According to transition-state theory on r2SCAN+rVV10, a single Cu adatom on 1 ML pseudomorphic Ir/Ru(0001) (remark: not checked against measurements; the added element's arrangement is assumed) has a Γ_hop per path in the easiest direction at 25 °C of 1.1e+10 s⁻¹ and a Γ_hop per path in the easiest direction at 100 °C of 3.1e+10 s⁻¹.